DFT results

LAK on r2SCAN geometries run on a-InGaZnO4 obtained at a quenching rate of 3 K ps⁻¹, Ga atom (bonded to 4 O; 1.83 Å from the defect) at an O vacancy holding one H (charge +1; as H on metal; the missing O was bonded to 2 Ga and 1 Zn; nearest metals Ga at 1.8 Å, Ga at 2.0 Å, Zn at 2.7 Å, Zn at 2.9 Å and Zn at 3.2 Å) (remark: such values missed their lab check; a learned potential made the glass) finished: ⁷¹Ga quadrupolar coupling constant C_Q = 26.7 MHz